Calculated properties

crystal	symmetry	case	method	remark	result
InGaZnO4	P2/m	Al on Ga's site next to a vacancy of Ga, Ga and Zn ordered in rows, charge -2, spin 1/2, about Cs symmetry, nucleus: O with 1 Al at 1.91 Å and 3 In at 2.21 to 2.24 Å, 2.61 Å from the atom with the most spin	PBEsol on HSE06 geometries	-	¹⁷O isotropic hyperfine coupling constant -0.40 MHz; ¹⁷O dipolar hyperfine coupling T (A∥ = a_iso + 2T) -6.40 MHz; ¹⁷O nuclear quadrupole coupling e²Qq/h -0.74 MHz; net unpaired spin inside the atomic Voronoi polyhedron 0.039 electrons
indium phosphide	#216	under (001)[110] shear, all other stress components relaxed	RPBE	-	τ_true at shear strain γ = 1.4% 0.56 GPa; τ_true at shear strain γ = 3.5% 1.40 GPa; τ_true at shear strain γ = 7% 2.75 GPa; τ_true at shear strain γ = 10.5% 4.04 GPa; τ_true at shear strain γ = 14% 5.23 GPa; τ_true at shear strain γ = 17.5% 6.26 GPa
breakup of the loosely bound anionic complex BF₂(OH₂)⁻ into free F⁻ and neutral BF(OH₂) in vacuum	-	-	ωB97M-V//ωB97X-D3(BJ)	not checked against measurements; a ligand is only loosely held, with no true bond	energy change on dissociation at 0 K 3.21 eV
substitution step from [NbO(OH)₃(H₂O)₂] + H₃PO₄ to [NbO(H₂PO₄)(OH)₂(H₂O)₂] + H₂O in water	-	ligand, in any protonation state: phosphate	ωB97M-V/C-PCM//B3LYP-D4 with no outer waters	not checked against measurements, and ωB97M-V/SMD's mean absolute error on binding constants is 8.1 log units	log K at 25 °C 5.8
rutile TiO₂ with 2 N_O + 1 V_O per 8 f.u.	-	minimum-energy arrangement among those tried, cell and ions relaxed to zero stress, Imm2, a ≤ b along the undistorted rutile axes	PBEsol on r2SCAN+rVV10 geometries	not checked against measurements	mean Ti Born charge Z* parallel to a 5.44 e; avg. Ti Born effective charge (BEC, bb component) 5.44 e; mean titanium Born dynamical charge along c 6.76 e; mean O Born charge Z* parallel to a -2.88 e; avg. O Born effective charge (BEC, bb component) -2.88 e; mean oxygen Born dynamical charge along c -3.46 e
Pca2_1 ZrO₂(111) ferroelectric capacitor with Cu(111) electrodes under short-circuit boundary conditions	-	6 cation planes thick, fcc Cu strained to fit the film, abrupt single-domain model, polarization counted from cubic fluorite, at the interface that the polarization points away from	r2SCAN+rVV10	not checked against measurements; the electrode is strained by up to 5.3%	interfacial O–Cu contact density (O in the film, Cu in the electrode) 8.8 per nm²; minimum distance between O in the film and Cu in the electrode 1.98 Å; average O(film)–Cu(electrode) bond length 2.06 Å; interfacial Zr–Cu contact density (Zr in the film, Cu in the electrode) 30.6 per nm²; minimum distance between Zr in the film and Cu in the electrode 3.08 Å; average Zr(film)–Cu(electrode) bond length 3.37 Å
Cl2 adsorbed on bare NiAl(110)	-	coverage 1.08 per nm², reacted: split into 2 × Cl (on Al and Ni), 1 Cl-Cl bond opened	vdW-DF2	the same calculation in r2SCAN+rVV10 missed its lab check	reactive adsorption energy from the gas (negative if exothermic) -3.71 eV
O-site vacancy in 2:1 In:Zn amorphous oxide (cation atomic ratio)	-	number of atoms: 168, sample index: 3	HISS + transition-state theory with r2SCAN prefactors	a learned potential made the glass; not checked against measurements; the highest saddle's energy is only estimated; corrected for the glass's own relaxation; a lower path may be missing	common logarithm of the defect's diffusion coefficient in cm² s⁻¹, charge state +2, 100 °C -18.6; common logarithm of the defect's diffusion coefficient in cm² s⁻¹, charge state +2, 200 °C -14.9; common logarithm of the defect's diffusion coefficient in cm² s⁻¹, charge state +2, 300 °C -12.5; common logarithm of the defect's diffusion coefficient in cm² s⁻¹, charge state +2, 400 °C -10.7